We ran OFR2 on a neutral As antisite on the Au site in Ti4AuC2As [P-6m2] (32-atom simulation cell) and found that its mean density of states in a window of roughly ±0.4 eV centred on E_F is 0.629 states/eV per atom. When ordered AgSn0.5Ge0.5SiP3 [P1] is calculated with PBEsol, the calculated energy band gap is 0.00 eV.